First-principles data

| formula | space group | case | theory | remark | result |
|---|---|---|---|---|---|
| TiSi$_2$ | Fddd, No. 70 | freestanding (111) thin film (t = 1.24 nm), a < b < c setting, 20 atomic layers, Si-terminated on both faces with the cut 0.28 Å above the next Si layer, ordered F adlayer of 4.4 atoms/nm² on the top face, 300 K, current along [1$\bar{1}$0] | PBEsol on rescaled r2SCAN geometries | not checked against measurements | ballistic conductance per unit width G/W 6.65 G₀/nm; specific ballistic conductance G$_b$/A 0.417 ×10¹⁵ S/m²; conductance per unit cross section relative to bulk in the ballistic limit 0.669; relative conductivity σ/σ$_{bulk}$ (constant-τ approximation, same τ for both) 0.287 |
| Co | P63/mmc | free-standing 1.19 nm thick (0001) film, 6 atomic layers, with 9.6 F atoms/nm² adsorbed in an ordered layer on the top face, 300 K, current along [1-100] | PBEsol | not checked against measurements | ballistic conductance per unit width G/W 15.7 G₀/nm; specific ballistic conductance G$_b$/A 1.02 ×10¹⁵ S/m²; conductance per unit cross section relative to bulk in the ballistic limit 0.941; relative conductivity σ/σ$_{bulk}$ (constant-τ approximation, same τ for both) 0.883; percentage of ballistic conductance carried by majority-spin electrons 43 % |